Compound; Case; Functional; Remark; +2/+1 CTL referenced to the VBM of amorphous In₃GaZn₂O₈ [eV]
an O vacancy with added H near the interface of amorphous Al2O3 on amorphous In3GaZn2O8; 1.3 Å into the amorphous In3GaZn2O8 from interface 1; HISS; "one site in one model; a metastable level in HSE06; the glass itself may hold the carrier; the passivant doesn't stay bonded at the defect; the same calculation in HSE06 missed its lab check"; 2.47